Calculated properties

InAl3As4 (P-43m), Co on Al's site, an ordered alloy
functional: DFT-r2SCAN
distance between Co and its nearest neighbor As in the +1 charge state: 2.34 angstrom
Co off-site displacement, q = +1: 0.01 angstrom
distance between Co and its nearest neighbor As in the -1 charge state: 2.40 angstrom
Co off-site displacement, q = -1: 0.00 angstrom
distance between Co and its nearest neighbor As in the -2 charge state: 2.37 angstrom
Co off-site displacement, q = -2: 0.12 angstrom

CuAu-ordered Ga0.5Al0.5As (P-4m2), point defect Co_Ga, chemically ordered alloy
functional: DFT-r2SCAN
remark: this charge state isn't settled
distance between Co and its nearest neighbor As in the 0 charge state: 2.36 angstrom
Co off-site displacement, q = 0: 0.02 angstrom